Simulation summary

At the PET-OMat-S (machine-learned potential) level, Sb substituting for Se (site 1 of 3) in SnPt2Se6 in P-3m1 (1 in 24) (remark: doubtful: it includes the strain energy of another functional's geometry) shows an energy of substitution of 0.39 eV.